DFT results

Ti4Co5Pt (P4/mmm), +1% biaxial strain in the (001) plane by DFT (PBE) -> density of states within about 0.2 eV of the Fermi level 0.968 states/eV per atom, mean in-plane stress, positive in tension 3.000 GPa